Task: estimate the r2SCAN result for ZnBeS2 (Pmn21).
Answer: D_calc 3.41 g/cm³, energy relative to competing phases 25 meV/atom and cohesive energy (E_coh) 3.87 eV per atom

Task: estimate the r²SCAN+rVV10 result for bismuth dioxide (BiO2) (C2/c).
Answer: D_calc 9.50 g/cm³, energy relative to competing phases -11 meV/atom and cohesive energy (E_coh) 3.89 eV per atom

Task: estimate the r2SCAN result for Ba2GaO2N (C2/c).
Answer: D_calc 6.09 g/cm³, energy relative to competing phases 59 meV/atom and cohesive energy (E_coh) 4.88 eV per atom

Task: estimate the r2SCAN result for UB2 (P6/mmm).
Answer: D_calc 12.90 g/cm³, energy relative to competing phases -128 meV/atom, cohesive energy (E_coh) 6.55 eV per atom and DOS at E_F 0.66 per eV per atom
In the lab, it shows a density of 12.73 g/cm³ and a cohesive energy of 6.22 eV per atom (derived from formation enthalpy at 298 K).

Task: estimate the r²SCAN+rVV10 result for ZrTiO4 (P2/c).
Answer: D_calc 5.34 g/cm³, energy relative to competing phases -4 meV/atom and cohesive energy (E_coh) 7.31 eV per atom
Experimentally, ZrTiO4 (orthorhombic, Pbcn) has a density of 5.15 g/cm³ (theoretical density from unit cell).

Q: What does r2SCAN give for B4LaW (Pbam)?
A: The D_calc is 8.73 g/cm³, the energy relative to competing phases is 35 meV/atom and the cohesive energy (E_coh) is 6.60 eV per atom.

Task: estimate the r2SCAN result for C3HgSi3 (Pm-3n).
Answer: D_calc 6.42 g/cm³, energy relative to competing phases 492 meV/atom and cohesive energy (E_coh) 5.09 eV per atom

Q: What does r2SCAN give for MgOsSe4 (Pna21)?
A: The D_calc is 7.36 g/cm³, the energy relative to competing phases is 97 meV/atom and the cohesive energy (E_coh) is 3.86 eV per atom.

Q: What does r2SCAN give for Ga13O6Se9 (C2)?
A: The D_calc is 5.01 g/cm³, the energy relative to competing phases is 64 meV/atom and the cohesive energy (E_coh) is 3.87 eV per atom.

Task: estimate the r2SCAN result for Cu8GeLi4Si3 (Pm-3m).
Answer: D_calc 6.10 g/cm³, energy relative to competing phases 26 meV/atom, cohesive energy (E_coh) 3.66 eV per atom and DOS at E_F 0.23 per eV per atom

Task: estimate the r²SCAN+rVV10 result for Ge3S2Tl3 (P-3m1).
Answer: D_calc 6.87 g/cm³, energy relative to competing phases 37 meV/atom and cohesive energy (E_coh) 3.43 eV per atom

Task: estimate the r2SCAN result for K5O2Sr2 (Cmcm).
Answer: D_calc 1.48 g/cm³ and cohesive energy (E_coh) 2.77 eV per atom

Q: What does r2SCAN give for N16W4Y7Zr (P-1)?
A: The D_calc is 6.53 g/cm³ and the cohesive energy (E_coh) is 6.58 eV per atom.

Task: estimate the PBEsol result for CuHfSi (Pnma).
Answer: D_calc 10.13 g/cm³, energy relative to competing phases -39 meV/atom and DOS at E_F 0.42 per eV per atom

Q: What does r2SCAN give for CoGa2GeIr6Mn2 (Immm)?
A: The D_calc is 15.50 g/cm³, the energy relative to competing phases is 30 meV/atom, the cohesive energy (E_coh) is 5.65 eV per atom and the DOS at E_F is 0.30 per eV per atom.

Task: estimate the r²SCAN+rVV10 result for Cs2RbVTe3Se (Pmn21).
Answer: D_calc 4.42 g/cm³, energy relative to competing phases 21 meV/atom and cohesive energy (E_coh) 3.25 eV per atom

Task: estimate the r2SCAN result for Cd2InPd2Pt (Pmc21).
Answer: D_calc 12.05 g/cm³, energy relative to competing phases 31 meV/atom, cohesive energy (E_coh) 3.55 eV per atom and DOS at E_F 0.33 per eV per atom

Task: estimate the r²SCAN+rVV10 result for Sn2SiS4 (P21).
Answer: D_calc 3.83 g/cm³, energy relative to competing phases 11 meV/atom and cohesive energy (E_coh) 4.05 eV per atom
When Sn2SiS4 (monoclinic, P21/c) is measured, the density is 3.869 g/cm³ (X-ray density).

Q: What does r²SCAN+rVV10 give for MgGa2Se2S2 (R-3m)?
A: The D_calc is 4.07 g/cm³, the energy relative to competing phases is -12 meV/atom and the cohesive energy (E_coh) is 3.82 eV per atom.

Q: What does r²SCAN+U give for cupric oxide (CuO) (Pm-3m)?
A: The D_calc is 6.66 g/cm³, the energy relative to competing phases is 413 meV/atom and the DOS at E_F is 0.09 per eV per atom.
As measured, CuO (C2/c) has a density of 6.4 g/cm³ (293 to 298 K).

Q: What does r2SCAN give for AgCd3 (I4/mmm)?
A: The D_calc is 9.30 g/cm³, the energy relative to competing phases is 37 meV/atom, the cohesive energy (E_coh) is 1.53 eV per atom and the DOS at E_F is 0.32 per eV per atom.

Q: What does r2SCAN give for N9Si4TaW2 (P3m1)?
A: The D_calc is 7.78 g/cm³, the energy relative to competing phases is 35 meV/atom, the cohesive energy (E_coh) is 6.46 eV per atom and the DOS at E_F is 0.01 per eV per atom.

Q: What does rev-vdW-DF2 give for hexagonal GST124 (R-3m)?
A: The D_calc is 6.31 g/cm³ and the energy relative to competing phases is 2 meV/atom.
When it is measured, the density is 6.467 g/cm³ (stable, layered, calculated from lattice parameters).

Task: estimate the r2SCAN result for Pt4Sb4Zr3 (I-42m).
Answer: D_calc 10.03 g/cm³ and cohesive energy (E_coh) 5.56 eV per atom

Q: What does r2SCAN give for CuP2Se (C2/m)?
A: The D_calc is 4.40 g/cm³, the energy relative to competing phases is 49 meV/atom and the cohesive energy (E_coh) is 3.43 eV per atom.

Task: estimate the r²SCAN+rVV10 result for In2SnTe (I-42d).
Answer: D_calc 5.51 g/cm³ and cohesive energy (E_coh) 3.02 eV per atom

Q: What does r2SCAN give for BNSc3 (Imm2)?
A: The D_calc is 3.36 g/cm³, the energy relative to competing phases is 237 meV/atom, the cohesive energy (E_coh) is 5.53 eV per atom and the DOS at E_F is 0.39 per eV per atom.

Q: What does r2SCAN give for As2Cu3LaMo6S6 (R-3)?
A: The D_calc is 6.75 g/cm³, the energy relative to competing phases is 201 meV/atom and the cohesive energy (E_coh) is 4.67 eV per atom.

Q: What does r2SCAN give for tantalum digermanide (TaGe2) (P6222)?
A: The D_calc is 11.26 g/cm³, the energy relative to competing phases is 26 meV/atom, the cohesive energy (E_coh) is 5.41 eV per atom and the DOS at E_F is 0.39 per eV per atom.
In experiments on it, the density is 11.392 g/cm³ (CrSi2 type, X-ray density).

Q: What does PBEsol give for Al12Au17 (I-43m)?
A: The D_calc is 12.72 g/cm³, the energy relative to competing phases is 203 meV/atom and the DOS at E_F is 0.35 per eV per atom.

Task: estimate the r²SCAN+U result for MoNbO4 (P21212).
Answer: D_calc 5.92 g/cm³ and energy relative to competing phases 43 meV/atom

Q: What does r2SCAN give for BiS6Ta3 (P6322)?
A: The D_calc is 7.55 g/cm³, the cohesive energy (E_coh) is 5.47 eV per atom and the DOS at E_F is 0.031 per eV per atom.